Calculated properties

self-trapped holes (a peroxide at charge +2) in amorphous In-Ga-Zn oxide (In:Ga:Zn = 5:1:3) (mean over sites at the top of the valence band) was studied in r²SCAN (remark: a learned potential made the glass; not checked against measurements, and a related check on crystals missed), where its transition level above valence band (+2/0) equals -0.08 eV. Within HSE, interstitial B in Dy2O3 (space group Ia-3) (remark: a lower state may be missing; a charge may not be stable; the host's gap may be too narrow; this method missed its lab check; 4f levels left out) is found to have a transition level above valence band (0/-1) of 4.87 eV, a transition level below conduction band (0/-1) of 0.59 eV, a transition level above valence band (-1/-2) of 5.05 eV, a transition level below conduction band (-1/-2) of 0.41 eV, a transition level above valence band (-2/-3) of 5.45 eV and a transition level below conduction band (-2/-3) of 0.01 eV. Within HISS, a complex of substitutional Sn on the In site and an O vacancy (SnIn–VO) in cubic indium oxide (on the In site with 6 O neighbours at a mean 2.19 Å, net spin 0 μB at charge +3 and 1 μB at charge +2) (remark: one charge is never the lowest (negative U); the pair isn't bound at some charges; this method missed its lab check) is found to have a transition level above valence band (+3/+2) of 2.91 eV and a transition level below conduction band (+3/+2) of 0.63 eV. Substitutional Tc on the Si site (TcSi) in β-silicon nitride (net spin 1 μB at charge +2 and 2 μB at charge +1) was studied in r²SCAN (remark: one charge would lose its carrier to a band; this method missed its lab check), where its transition level above valence band (+2/+1) equals -0.13 eV and its transition level below conduction band (+2/+1) equals 5.12 eV. A complex of substitutional W on the Hf site and interstitial H (W_{Hf}–H_{i}) in HZO (space group Pc, No. 7) (net spin 2 μB at charge -1 and 1 μB at charge -2, in a metastable form at charge -2) was studied in r²SCAN (remark: this method missed its lab check), where its transition level above valence band (-1/-2) equals 3.93 eV and its transition level below conduction band (-1/-2) equals 0.54 eV. Interstitial Au (Au_{i}) in monoclinic InAl7N8 (space group Cm, No. 8) (an ordered alloy) was studied in DD-RSH-CAM (remark: a lower state may be missing; spin-orbit coupling matters here, and is left out; less sure for a partly filled d or f shell; a charge may not be stable; this method missed its lab check), where its transition level above valence band (+4/+1) equals 0.19 eV and its transition level below conduction band (+4/+1) equals 5.03 eV. Within G0W0@r2SCAN + r2SCAN+rVV10 relaxation energies, interstitial W (W_{i}) in triclinic Ge4Se3S (space group P-1, No. 2) (an ordered alloy) (remark: a lower state may be missing; spin-orbit coupling matters here, and is left out; less sure for a partly filled d or f shell; not converged with the cell's size; not checked against measurements) is found to have a transition level above valence band (0/-2) of 1.15 eV. Within DD-RSH-CAM, substitutional Ni on the Hf site (NiHf) in tetragonal hafnium oxide (remark: less sure for a partly filled d or f shell; an unsure finite-size correction; this method missed its lab check) is found to have a transition level above valence band (+6/+5) of 1.59 eV and a transition level below conduction band (+6/+5) of 5.76 eV. Within DD-r2SCAN, a complex of a substitutional Ge atom and a substitutional Te atom (GeSi–TeSi) in c-silicon (net spin 1 μB at charge +1 and 0 μB at charge 0) (remark: depends on the cell's size) is found to have a transition level above valence band (+1/0) of 0.98 eV and a transition level below conduction band (+1/0) of 0.17 eV. Substitutional Ru on the Zn site (RuZn) in B4 zinc oxide (net spin 1 μB at charge +3 and 0 μB at charge +2) was studied in HISS (remark: this method missed its lab check), where its transition level above valence band (+3/+2) equals 0.47 eV and its transition level below conduction band (+3/+2) equals 2.99 eV. Within HSE, interstitial Au (Au_{i}) in α-beryllium oxide (remark: a lower state may be missing; spin-orbit coupling matters here, and is left out; the carriers may be the host's own; less sure for a partly filled d or f shell; the host's gap may be too narrow; this method missed its lab check) is found to have a transition level above valence band (+3/+2) of 0.86 eV, a transition level below conduction band (+3/+2) of 8.70 eV, a transition level above valence band (+2/+1) of 1.72 eV and a transition level below conduction band (+2/+1) of 7.85 eV. Within r2SCAN+rVV10 with HSE06 band edges, substitutional Si on the Mg site (SiMg) in cubic Mg3CdTe4 (space group P-43m, No. 215) (an ordered alloy) (remark: spin-orbit coupling matters here, and is left out; the host's gap may be too narrow) is found to have a transition level above valence band (+2/+1) of 1.21 eV, a transition level below conduction band (+2/+1) of 1.55 eV, a transition level above valence band (+1/0) of 1.54 eV and a transition level below conduction band (+1/0) of 1.21 eV.